Calculated properties

Formula	Space group	Functional	Enthalpy of mixing ΔH_mix from the Cm end members Hg4S2SeTe and Mg4S2SeTe [meV/atom]
monoclinic Mg2Hg2S2SeTe	Cm, no. 8	r²SCAN+D4+SOC	17.37